Relaxed structures from a DFT study of HfCp(NMe2)3 adsorbed on GaN(0001), with OH on three in four of the top Ga atoms and H2O on the rest

They can include metastable forms and reference structures, such as a clean host or a free molecule. Learned potentials proposed many of the starting structures, and made any amorphous part.

A slab (C11Ga48H47HfN51O12), relaxed in r2SCAN+rVV10 with the first 57 atoms held:
170
Lattice="11.0056 0 0 -5.5028 9.5311 0 0 0 36" pbc="T T F"
H 1.828 0.011 5
H -0.904 1.588 5.001
H 1.827 3.166 5.001
H 7.331 3.188 5
H 4.599 4.765 5.001
H 7.33 6.343 5
H 1.828 6.365 5.001
H -0.904 7.942 5.001
H 1.827 9.52 5.001
N 7.339 0.003 6.021
N 4.586 1.588 5.954
N 10.085 1.588 6.021
N 1.836 3.18 6.021
N 7.339 3.174 6.02
N -0.917 4.766 5.954
N 4.582 4.765 6.021
N -3.667 6.357 6.02
N 1.836 6.351 6.021
N -0.921 7.942 6.021
N 4.586 7.942 5.954
N -3.667 9.528 6.02
Ga 3.708 0.068 6.604
Ga 0.917 1.588 6.64
Ga 6.341 1.589 6.604
Ga 3.708 3.109 6.604
Ga -1.795 3.245 6.604
Ga 0.839 4.766 6.604
Ga 6.42 4.765 6.64
Ga -1.795 6.286 6.604
Ga 3.708 6.422 6.604
Ga 0.917 7.942 6.64
Ga 6.342 7.943 6.604
Ga 3.708 9.463 6.603
N 3.668 0 8.56
N 9.171 0 8.56
N 0.917 1.589 8.56
N 6.42 1.589 8.56
N -1.834 3.177 8.56
N 3.668 3.177 8.56
N 0.917 4.766 8.56
N 6.42 4.766 8.56
N -1.834 6.354 8.56
N 3.668 6.354 8.56
N -4.586 7.943 8.56
N 0.917 7.943 8.56
Ga 1.834 0 9.198
Ga 7.337 0 9.198
Ga -0.917 1.589 9.198
Ga 4.586 1.589 9.198
Ga 1.834 3.177 9.198
Ga 7.337 3.177 9.198
Ga -0.917 4.766 9.198
Ga 4.586 4.766 9.198
Ga -3.668 6.354 9.198
Ga 1.834 6.354 9.198
Ga -0.917 7.943 9.198
Ga 4.586 7.943 9.198
N -0.913 1.601 11.132
N 1.835 3.173 11.142
N 7.336 3.162 11.146
N -0.92 4.772 11.142
N 4.586 4.77 11.14
N 7.338 6.338 11.133
N 1.825 6.358 11.14
N -0.914 7.939 11.145
N 4.583 7.956 11.135
N -3.667 9.524 11.128
N 4.591 1.589 11.155
N 1.823 9.53 11.154
Ga 9.168 0.023 11.774
Ga 0.918 1.574 11.777
Ga 6.419 1.585 11.835
Ga -1.833 3.187 11.797
Ga 3.671 3.177 11.78
Ga 0.91 4.765 11.784
Ga 6.427 4.75 11.785
Ga -1.84 6.356 11.805
Ga 3.661 6.369 11.758
Ga -4.579 7.93 11.764
Ga 0.911 7.941 11.819
Ga -1.836 9.526 11.789
N 9.179 0.042 13.711
N 0.931 1.564 13.706
N -1.833 3.196 13.732
N 3.67 3.197 13.743
N 6.417 4.729 13.717
N 0.917 4.757 13.729
N -1.858 6.356 13.749
N 3.667 6.389 13.701
N 6.423 7.918 13.694
N -1.846 9.524 13.719
N 6.412 1.573 13.82
N 0.912 7.927 13.774
Ga 1.824 3.165 14.293
Ga 4.592 4.792 14.273
Ga 4.597 7.977 14.254
Ga -0.9 1.625 14.372
Ga 4.551 1.576 14.393
Ga 7.354 3.167 14.427
Ga -0.919 4.777 14.403
Ga 1.841 6.338 14.38
Ga 7.311 6.338 14.386
Ga -0.942 7.942 14.401
Ga -3.671 9.507 14.371
Ga 1.858 9.505 14.413
O 4.156 1.63 16.194
O -0.51 1.771 16.162
O 1.856 2.894 16.206
O 7.668 3.452 16.219
O -0.697 5.027 16.207
O 4.523 5.091 16.18
O 2.148 6.118 16.191
O 6.958 6.174 16.198
O -1.048 8.17 16.22
O 4.696 8.201 16.174
O -3.944 9.31 16.195
O 2.279 9.392 16.207
H 2.666 2.316 16.396
H 0.993 2.402 16.407
H 7.283 5.276 16.422
H 3.634 5.55 16.38
H 5.325 5.657 16.398
H 3.894 8.741 16.428
H 5.58 8.688 16.362
H -3.271 8.708 16.55
H 4.207 0.735 16.566
H 1.418 5.618 16.587
H -1.363 4.51 16.68
H -0.976 7.309 16.658
H 1.608 8.916 16.711
H 9.785 2.05 16.755
H 7.244 2.916 16.908
H 5.072 3.186 17.82
H 5.927 0.887 18.075
H 10.471 0.143 18.294
H -3.145 5.778 18.423
H 1.001 1.744 18.464
H 5.901 4.519 18.633
H -0.553 5.183 18.698
C 5.559 3.492 18.751
H 8.858 0.245 19.006
C 6.18 1.227 19.088
N 6.663 2.604 19.09
C 9.905 0.513 19.157
H 0.682 3.323 19.203
N -0.924 1.953 19.295
C 0.496 2.253 19.295
C -2.661 5.47 19.338
H 6.92 0.544 19.508
H 4.785 3.478 19.536
C -1.289 5.17 19.488
H 5.269 1.132 19.7
Hf 8.464 3.002 20.021
H 4.765 9.501 20.044
H 0.985 1.9 20.218
C 7.726 5.326 20.605
C -1.057 4.841 20.846
H 6.678 5.474 20.82
H -0.11 4.548 21.277
C -2.286 4.946 21.539
N 8.162 1.868 21.692
H 6.102 2.262 21.781
H 10.184 1.383 21.979
C 6.907 1.877 22.412
C 9.239 1.383 22.527
H -2.442 4.752 22.59
H 6.625 0.865 22.735
H 9.048 0.355 22.869
H 6.954 2.503 23.319
H 9.372 2.001 23.431

A slab (C11Ga48H47HfN51O12), relaxed in r2SCAN+rVV10 with the first 57 atoms held:
170
Lattice="11.0056 0 0 -5.5028 9.5311 0 0 0 36" pbc="T T F"
H 1.828 0.011 5
H -0.904 1.588 5.001
H 1.827 3.166 5.001
H 7.331 3.188 5
H 4.599 4.765 5.001
H 7.33 6.343 5
H 1.828 6.365 5.001
H -0.904 7.942 5.001
H 1.827 9.52 5.001
N 7.339 0.003 6.021
N 4.586 1.588 5.954
N 10.085 1.588 6.021
N 1.836 3.18 6.021
N 7.339 3.174 6.02
N -0.917 4.766 5.954
N 4.582 4.765 6.021
N -3.667 6.357 6.02
N 1.836 6.351 6.021
N -0.921 7.942 6.021
N 4.586 7.942 5.954
N -3.667 9.528 6.02
Ga 3.708 0.068 6.604
Ga 0.917 1.588 6.64
Ga 6.341 1.589 6.604
Ga 3.708 3.109 6.604
Ga -1.795 3.245 6.604
Ga 0.839 4.766 6.604
Ga 6.42 4.765 6.64
Ga -1.795 6.286 6.604
Ga 3.708 6.422 6.604
Ga 0.917 7.942 6.64
Ga 6.342 7.943 6.604
Ga 3.708 9.463 6.603
N 3.668 0 8.56
N 9.171 0 8.56
N 0.917 1.589 8.56
N 6.42 1.589 8.56
N -1.834 3.177 8.56
N 3.668 3.177 8.56
N 0.917 4.766 8.56
N 6.42 4.766 8.56
N -1.834 6.354 8.56
N 3.668 6.354 8.56
N -4.586 7.943 8.56
N 0.917 7.943 8.56
Ga 1.834 0 9.198
Ga 7.337 0 9.198
Ga -0.917 1.589 9.198
Ga 4.586 1.589 9.198
Ga 1.834 3.177 9.198
Ga 7.337 3.177 9.198
Ga -0.917 4.766 9.198
Ga 4.586 4.766 9.198
Ga -3.668 6.354 9.198
Ga 1.834 6.354 9.198
Ga -0.917 7.943 9.198
Ga 4.586 7.943 9.198
N -0.913 1.602 11.132
N 1.836 3.173 11.14
N 7.337 3.161 11.146
N -0.917 4.774 11.142
N 4.588 4.77 11.142
N 7.338 6.339 11.134
N 1.83 6.358 11.14
N -0.912 7.94 11.144
N 4.585 7.956 11.134
N -3.665 9.525 11.128
N 7.326 -0.001 11.154
N 4.594 1.591 11.156
Ga 9.169 0.021 11.772
Ga 0.919 1.576 11.774
Ga 6.421 1.585 11.838
Ga -1.832 3.189 11.796
Ga 3.671 3.178 11.782
Ga 6.429 4.749 11.786
Ga 0.914 4.766 11.782
Ga -1.837 6.357 11.803
Ga 3.666 6.369 11.764
Ga -4.578 7.932 11.764
Ga 0.915 7.938 11.816
Ga -1.833 9.527 11.787
N 9.183 0.04 13.707
N 0.933 1.567 13.702
N -1.83 3.2 13.73
N 3.667 3.2 13.746
N 6.422 4.727 13.721
N 0.924 4.758 13.726
N -1.853 6.359 13.747
N 3.678 6.389 13.709
N 6.426 7.921 13.694
N -1.84 9.527 13.718
N 6.417 1.574 13.826
N 0.917 7.92 13.768
Ga 1.821 3.165 14.298
Ga 4.597 4.79 14.277
Ga 4.604 7.981 14.267
Ga -0.896 1.623 14.361
Ga 4.552 1.581 14.393
Ga 7.362 3.17 14.438
Ga -0.912 4.78 14.397
Ga 1.85 6.335 14.386
Ga 7.317 6.337 14.376
Ga -0.935 7.946 14.398
Ga -3.666 9.51 14.362
Ga 1.862 9.499 14.406
O 4.138 1.666 16.19
O -0.623 1.798 16.172
O 1.831 2.879 16.215
O 7.735 3.383 16.231
O -0.642 5.059 16.189
O 4.571 5.068 16.192
O 2.185 6.098 16.191
O 6.942 6.249 16.184
O -1.012 8.191 16.216
O 4.686 8.221 16.192
O 2.275 9.305 16.195
O -3.943 9.374 16.185
H 2.637 2.286 16.39
H 0.971 2.405 16.431
H 3.681 5.525 16.391
H 5.372 5.65 16.393
H 3.861 8.747 16.422
H 5.546 8.728 16.388
H 7.358 5.446 16.541
H 4.242 0.786 16.584
H 9.607 2.226 16.564
H 1.452 5.616 16.604
H -3.274 8.776 16.552
H -1.302 4.59 16.714
H -0.899 7.336 16.655
H 1.629 8.755 16.656
H 7.121 3.063 16.912
H 6.277 0.871 17.831
H -2.123 6.153 18.088
H 8.512 1.535 18.275
H 3.763 3.522 18.285
H -3.967 7.656 18.278
H 4.916 1.622 18.662
H 4.129 6.142 18.698
C 5.952 1.319 18.778
N 6.801 2.443 19.142
H -2.023 4.705 19.104
C -2.339 5.752 19.088
C 8.174 1.956 19.232
C 3.914 3.995 19.244
C -4.12 7.29 19.302
N 7.258 5.895 19.414
H 6 0.524 19.542
H 8.867 2.743 19.533
C 4.116 5.375 19.459
H 5.84 7.447 19.561
H -1.698 6.296 19.8
H 8.257 1.151 19.98
H -3.509 7.915 19.972
Hf 6.302 4.221 20.101
C 3.992 3.343 20.501
H 3.891 2.282 20.675
C 4.326 5.58 20.844
H 4.528 6.525 21.326
C 4.244 4.323 21.49
N 7.423 3.941 21.783
H 6.8 1.937 21.926
H -2.829 5.883 21.997
C 7.322 2.696 22.517
H 4.363 4.144 22.548
C 8.103 4.952 22.562
H 8.315 2.295 22.767
H -1.884 4.632 22.829
H 6.775 2.818 23.466
H 7.578 5.167 23.506

A slab (C11Ga48H47HfN51O12), relaxed in r2SCAN+rVV10 with the first 57 atoms held:
170
Lattice="11.0056 0 0 -5.5028 9.5311 0 0 0 36" pbc="T T F"
H 1.828 0.011 5
H -0.904 1.588 5.001
H 1.827 3.166 5.001
H 7.331 3.188 5
H 4.599 4.765 5.001
H 7.33 6.343 5
H 1.828 6.365 5.001
H -0.904 7.942 5.001
H 1.827 9.52 5.001
N 7.339 0.003 6.021
N 4.586 1.588 5.954
N 10.085 1.588 6.021
N 1.836 3.18 6.021
N 7.339 3.174 6.02
N -0.917 4.766 5.954
N 4.582 4.765 6.021
N -3.667 6.357 6.02
N 1.836 6.351 6.021
N -0.921 7.942 6.021
N 4.586 7.942 5.954
N -3.667 9.528 6.02
Ga 3.708 0.068 6.604
Ga 0.917 1.588 6.64
Ga 6.341 1.589 6.604
Ga 3.708 3.109 6.604
Ga -1.795 3.245 6.604
Ga 0.839 4.766 6.604
Ga 6.42 4.765 6.64
Ga -1.795 6.286 6.604
Ga 3.708 6.422 6.604
Ga 0.917 7.942 6.64
Ga 6.342 7.943 6.604
Ga 3.708 9.463 6.603
N 3.668 0 8.56
N 9.171 0 8.56
N 0.917 1.589 8.56
N 6.42 1.589 8.56
N -1.834 3.177 8.56
N 3.668 3.177 8.56
N 0.917 4.766 8.56
N 6.42 4.766 8.56
N -1.834 6.354 8.56
N 3.668 6.354 8.56
N -4.586 7.943 8.56
N 0.917 7.943 8.56
Ga 1.834 0 9.198
Ga 7.337 0 9.198
Ga -0.917 1.589 9.198
Ga 4.586 1.589 9.198
Ga 1.834 3.177 9.198
Ga 7.337 3.177 9.198
Ga -0.917 4.766 9.198
Ga 4.586 4.766 9.198
Ga -3.668 6.354 9.198
Ga 1.834 6.354 9.198
Ga -0.917 7.943 9.198
Ga 4.586 7.943 9.198
N -0.913 1.603 11.133
N 1.835 3.174 11.148
N 7.335 3.163 11.141
N -0.914 4.774 11.144
N 4.587 4.77 11.141
N 7.339 6.343 11.131
N 1.827 6.352 11.143
N -0.911 7.945 11.143
N 4.583 7.954 11.137
N -3.669 9.527 11.132
N 1.827 9.525 11.148
N 4.588 1.591 11.152
Ga 9.169 0.022 11.775
Ga 0.916 1.577 11.782
Ga 6.42 1.579 11.818
Ga -1.835 3.191 11.793
Ga 3.673 3.18 11.784
Ga 0.913 4.764 11.801
Ga 6.428 4.754 11.779
Ga -1.835 6.36 11.795
Ga 3.662 6.367 11.767
Ga 0.918 7.937 11.816
Ga 6.424 7.932 11.767
Ga -1.838 9.53 11.787
N 3.653 0.003 13.722
N 9.181 0.042 13.71
N 0.925 1.569 13.717
N -1.838 3.205 13.725
N 6.425 4.74 13.71
N -1.849 6.37 13.733
N 3.67 6.383 13.71
N 6.421 7.918 13.702
N 6.415 1.562 13.784
N 3.677 3.2 13.753
N 0.919 4.75 13.76
N 0.921 7.92 13.766
Ga 1.832 3.156 14.307
Ga 4.605 4.797 14.283
Ga 4.593 7.976 14.267
Ga -0.907 1.632 14.372
Ga 4.571 1.579 14.375
Ga 7.349 3.163 14.401
Ga -0.935 4.788 14.401
Ga 1.843 6.338 14.413
Ga 7.328 6.339 14.371
Ga -0.931 7.952 14.384
Ga -3.676 9.506 14.371
Ga 1.857 9.504 14.406
O 4.28 1.643 16.208
O -0.654 1.901 16.174
O 1.976 2.804 16.219
O 7.514 3.227 16.222
O 4.669 5.087 16.195
O -0.924 5.181 16.189
O 2.297 6.168 16.186
O 7.017 6.257 16.198
O -0.974 8.193 16.2
O 4.644 8.232 16.187
O -3.968 9.393 16.197
O 2.293 9.371 16.191
H 2.844 2.269 16.373
H 3.822 5.589 16.424
H 5.515 5.626 16.376
H 3.787 8.733 16.396
H 5.475 8.772 16.388
H 4.338 0.734 16.547
H 1.192 2.268 16.488
H 7.555 5.526 16.545
H 9.504 2.13 16.585
H -0.895 7.33 16.633
H -3.407 8.695 16.565
H 6.74 2.856 16.662
H -0.731 4.407 16.729
H 1.593 6.035 16.839
H 1.628 8.975 16.771
H 6.96 1.336 18.101
H 0.774 3.832 18.171
H 2.881 4.726 18.349
H -1.989 6.342 18.36
H -1.763 8.998 18.395
H 3.394 9.507 18.499
H 5.394 0.931 18.821
C 6.468 0.936 18.998
H -0.631 4.551 18.981
C 0.444 4.393 19.056
H 3.184 6.288 19.109
C 2.596 5.371 19.19
N 1.162 5.649 19.177
C -1.838 6.951 19.241
C -1.721 8.357 19.262
N 1.466 9.14 19.311
C 2.918 9.205 19.441
H 3.338 8.245 19.748
H 6.677 1.642 19.818
H 0.627 3.734 19.922
Hf 0.536 7.441 20.016
H 2.901 4.856 20.114
H 8.713 0.413 20.203
C -1.707 6.484 20.572
C -1.514 8.763 20.603
H 4.136 0.246 20.944
H -1.74 5.453 20.893
C -1.513 7.604 21.415
N 1.559 7.268 21.774
H 1.367 5.18 21.877
H 1.786 9.334 22.068
C 1.597 6.031 22.523
H -1.37 7.577 22.485
C 1.847 8.4 22.629
H 2.589 5.859 22.965
H 2.857 8.329 23.059
H 0.871 6.028 23.354
H 1.143 8.467 23.476

A slab (C11Ga48H47HfN51O12), relaxed in r2SCAN+rVV10 with the first 57 atoms held:
170
Lattice="11.0056 0 0 -5.5028 9.5311 0 0 0 36" pbc="T T F"
H 1.828 0.011 5
H -0.904 1.588 5.001
H 1.827 3.166 5.001
H 7.331 3.188 5
H 4.599 4.765 5.001
H 7.33 6.343 5
H 1.828 6.365 5.001
H -0.904 7.942 5.001
H 1.827 9.52 5.001
N 7.339 0.003 6.021
N 4.586 1.588 5.954
N 10.085 1.588 6.021
N 1.836 3.18 6.021
N 7.339 3.174 6.02
N -0.917 4.766 5.954
N 4.582 4.765 6.021
N -3.667 6.357 6.02
N 1.836 6.351 6.021
N -0.921 7.942 6.021
N 4.586 7.942 5.954
N -3.667 9.528 6.02
Ga 3.708 0.068 6.604
Ga 0.917 1.588 6.64
Ga 6.341 1.589 6.604
Ga 3.708 3.109 6.604
Ga -1.795 3.245 6.604
Ga 0.839 4.766 6.604
Ga 6.42 4.765 6.64
Ga -1.795 6.286 6.604
Ga 3.708 6.422 6.604
Ga 0.917 7.942 6.64
Ga 6.342 7.943 6.604
Ga 3.708 9.463 6.603
N 3.668 0 8.56
N 9.171 0 8.56
N 0.917 1.589 8.56
N 6.42 1.589 8.56
N -1.834 3.177 8.56
N 3.668 3.177 8.56
N 0.917 4.766 8.56
N 6.42 4.766 8.56
N -1.834 6.354 8.56
N 3.668 6.354 8.56
N -4.586 7.943 8.56
N 0.917 7.943 8.56
Ga 1.834 0 9.198
Ga 7.337 0 9.198
Ga -0.917 1.589 9.198
Ga 4.586 1.589 9.198
Ga 1.834 3.177 9.198
Ga 7.337 3.177 9.198
Ga -0.917 4.766 9.198
Ga 4.586 4.766 9.198
Ga -3.668 6.354 9.198
Ga 1.834 6.354 9.198
Ga -0.917 7.943 9.198
Ga 4.586 7.943 9.198
N -0.913 1.603 11.133
N 1.837 3.174 11.145
N 7.333 3.163 11.141
N -0.916 4.775 11.14
N 4.588 4.77 11.143
N 7.339 6.342 11.134
N 1.828 6.353 11.143
N -0.911 7.944 11.145
N 4.583 7.955 11.136
N -3.667 9.525 11.131
N 1.825 9.527 11.148
N 4.586 1.59 11.153
Ga 9.167 0.023 11.772
Ga 0.919 1.577 11.778
Ga 6.415 1.58 11.82
Ga -1.836 3.193 11.789
Ga 3.673 3.179 11.787
Ga 0.911 4.763 11.793
Ga 6.429 4.753 11.785
Ga -1.834 6.359 11.8
Ga 3.664 6.367 11.767
Ga 0.917 7.936 11.815
Ga 6.424 7.933 11.767
Ga -1.837 9.528 11.794
N 9.178 0.045 13.71
N 0.932 1.569 13.709
N -1.84 3.208 13.719
N 0.914 4.748 13.744
N 6.427 4.737 13.72
N -1.845 6.363 13.741
N 3.676 6.384 13.713
N 6.418 7.921 13.7
N -1.85 9.527 13.731
N 6.406 1.564 13.786
N 3.676 3.2 13.756
N 0.923 7.918 13.765
Ga 1.829 3.162 14.304
Ga 4.606 4.794 14.29
Ga 4.592 7.981 14.268
Ga -0.904 1.636 14.352
Ga 4.561 1.577 14.395
Ga 7.35 3.157 14.406
Ga -0.931 4.78 14.411
Ga 1.846 6.329 14.394
Ga 7.329 6.341 14.366
Ga -0.929 7.948 14.394
Ga -3.679 9.508 14.375
Ga 1.853 9.508 14.4
O -0.628 1.914 16.144
O 4.231 1.647 16.215
O 1.916 2.875 16.226
O 7.555 3.172 16.225
O 4.666 5.071 16.205
O -0.862 5.16 16.206
O 2.235 6.089 16.179
O 7.005 6.3 16.189
O -0.956 8.14 16.218
O 4.63 8.247 16.191
O -3.993 9.396 16.198
O 2.215 9.376 16.205
H 2.749 2.316 16.408
H 3.812 5.545 16.444
H 5.499 5.616 16.4
H 3.788 8.747 16.421
H 5.473 8.777 16.39
H 1.09 2.383 16.481
H 4.272 0.752 16.586
H 9.561 2.227 16.563
H 7.605 5.655 16.591
H -0.844 7.257 16.604
H -3.43 8.702 16.574
H 6.906 2.605 16.659
H 1.496 5.706 16.673
H 1.519 8.896 16.672
H -0.819 4.385 16.782
H 1.63 7.369 18.202
H 9.194 1.21 18.327
H 0.497 1.413 18.344
H -2.141 6.874 18.259
H 7.662 4.48 18.381
H 2.814 5.267 18.756
H -0.013 7.637 18.806
H 8.151 2.379 19.144
C 0.967 7.24 19.069
C 9.105 1.858 19.21
C 0.464 2.051 19.237
H 1.322 2.726 19.193
C 7.983 5.077 19.224
C -2.37 6.327 19.161
N -0.792 2.79 19.307
N 0.892 5.848 19.472
C 2.243 5.343 19.692
H 1.382 7.866 19.877
H 9.065 1.186 20.084
H 0.6 1.396 20.112
Hf -0.68 4.68 20.126
H 2.226 4.359 20.164
H 2.806 6.012 20.361
C -2.076 6.738 20.485
C 7.871 4.713 20.588
H -1.567 7.647 20.77
H 7.436 3.801 20.971
C -2.553 5.742 21.368
N 0.106 4.131 21.931
H -0.755 2.219 21.979
H 1.022 5.991 22.264
H -2.475 5.755 22.445
C -0.283 2.938 22.651
C 0.74 5.088 22.812
H 0.587 2.448 23.113
H 1.653 4.671 23.263
H -0.994 3.159 23.465
H 0.081 5.389 23.643

A slab (C11Ga48H47HfN51O12), relaxed in r2SCAN+rVV10 with the first 57 atoms held:
170
Lattice="11.0056 0 0 -5.5028 9.5311 0 0 0 36" pbc="T T F"
H 1.828 0.011 5
H -0.904 1.588 5.001
H 1.827 3.166 5.001
H 7.331 3.188 5
H 4.599 4.765 5.001
H 7.33 6.343 5
H 1.828 6.365 5.001
H -0.904 7.942 5.001
H 1.827 9.52 5.001
N 7.339 0.003 6.021
N 4.586 1.588 5.954
N 10.085 1.588 6.021
N 1.836 3.18 6.021
N 7.339 3.174 6.02
N -0.917 4.766 5.954
N 4.582 4.765 6.021
N -3.667 6.357 6.02
N 1.836 6.351 6.021
N -0.921 7.942 6.021
N 4.586 7.942 5.954
N -3.667 9.528 6.02
Ga 3.708 0.068 6.604
Ga 0.917 1.588 6.64
Ga 6.341 1.589 6.604
Ga 3.708 3.109 6.604
Ga -1.795 3.245 6.604
Ga 0.839 4.766 6.604
Ga 6.42 4.765 6.64
Ga -1.795 6.286 6.604
Ga 3.708 6.422 6.604
Ga 0.917 7.942 6.64
Ga 6.342 7.943 6.604
Ga 3.708 9.463 6.603
N 3.668 0 8.56
N 9.171 0 8.56
N 0.917 1.589 8.56
N 6.42 1.589 8.56
N -1.834 3.177 8.56
N 3.668 3.177 8.56
N 0.917 4.766 8.56
N 6.42 4.766 8.56
N -1.834 6.354 8.56
N 3.668 6.354 8.56
N -4.586 7.943 8.56
N 0.917 7.943 8.56
Ga 1.834 0 9.198
Ga 7.337 0 9.198
Ga -0.917 1.589 9.198
Ga 4.586 1.589 9.198
Ga 1.834 3.177 9.198
Ga 7.337 3.177 9.198
Ga -0.917 4.766 9.198
Ga 4.586 4.766 9.198
Ga -3.668 6.354 9.198
Ga 1.834 6.354 9.198
Ga -0.917 7.943 9.198
Ga 4.586 7.943 9.198
N -0.913 1.599 11.132
N 1.837 3.172 11.141
N 7.337 3.163 11.145
N -0.917 4.775 11.139
N 4.587 4.769 11.142
N 7.339 6.341 11.133
N 1.83 6.359 11.142
N -0.911 7.941 11.146
N 4.584 7.956 11.136
N -3.665 9.525 11.129
N 4.592 1.591 11.155
N 1.822 9.529 11.155
Ga 9.166 0.021 11.777
Ga 0.919 1.575 11.776
Ga 6.42 1.585 11.832
Ga -1.828 3.189 11.789
Ga 3.671 3.178 11.784
Ga 0.914 4.765 11.781
Ga 6.428 4.753 11.781
Ga -1.837 6.358 11.804
Ga 3.666 6.369 11.764
Ga -4.579 7.932 11.765
Ga 0.914 7.939 11.823
Ga -1.834 9.528 11.788
N 9.175 0.039 13.715
N 0.932 1.565 13.706
N -1.821 3.199 13.721
N 3.669 3.198 13.75
N 6.421 4.737 13.715
N 0.922 4.755 13.722
N -1.854 6.358 13.749
N 3.681 6.388 13.71
N 6.423 7.921 13.696
N -1.842 9.529 13.718
N 6.415 1.578 13.815
N 0.916 7.92 13.781
Ga 1.822 3.165 14.297
Ga 4.599 4.789 14.281
Ga 4.599 7.982 14.268
Ga -0.897 1.621 14.366
Ga 4.556 1.578 14.396
Ga 7.367 3.175 14.4
Ga -0.911 4.779 14.397
Ga 1.852 6.33 14.384
Ga 7.318 6.342 14.381
Ga -0.939 7.945 14.404
Ga -3.667 9.508 14.365
Ga 1.852 9.507 14.422
O 4.189 1.654 16.203
O -0.616 1.796 16.178
O 1.845 2.875 16.216
O 7.745 3.411 16.191
O 4.611 5.046 16.203
O -0.64 5.053 16.19
O 2.203 6.028 16.17
O 6.968 6.244 16.2
O -1.07 8.236 16.209
O 4.682 8.227 16.19
O -3.959 9.353 16.186
O 2.253 9.39 16.214
H 2.656 2.3 16.409
H 0.992 2.395 16.439
H 3.723 5.49 16.414
H 5.41 5.636 16.396
H 5.555 8.725 16.381
H 3.874 8.759 16.442
H 7.405 5.434 16.514
H 4.254 0.762 16.588
H 9.615 2.22 16.574
H 1.465 5.542 16.57
H -3.291 8.754 16.555
H -1.3 4.587 16.717
H -0.916 7.42 16.704
H 7.093 3.088 16.823
H 1.552 9.022 16.772
H 5.402 2.567 17.972
H 7.783 1.326 18.107
H 0.473 6.571 18.143
H 2.682 7.456 18.186
H 2.138 1.016 18.332
H 3.331 2.251 18.759
C 7.258 1.78 18.937
C 6.007 2.441 18.862
C 0.285 7.032 19.123
C 2.477 7.955 19.143
C 2.752 1.417 19.151
H -0.787 7.233 19.186
H 3.077 8.865 19.191
N 1.064 8.246 19.298
H -3.196 8.294 19.284
N 3.607 0.39 19.715
H 2.054 1.811 19.908
H 0.53 6.274 19.885
H 2.836 7.278 19.937
C -2.725 8.802 20.141
Hf 5.609 0.308 20.173
C 5.642 2.831 20.176
C 7.657 1.754 20.293
H 4.731 3.34 20.455
H 8.559 1.305 20.684
H -2.144 8.066 20.7
H -3.538 9.145 20.799
C 6.658 2.405 21.059
H 1.483 7.641 21.932
H 6.669 2.539 22.131
N -0.028 9.086 22.068
H 3.943 0.901 22.57
C 0.848 8.114 22.683
C 4.611 0.179 23.047
H 0.275 7.324 23.19
H 1.504 8.569 23.443
H -1.521 8.966 23.559
H 5.181 0.709 23.828
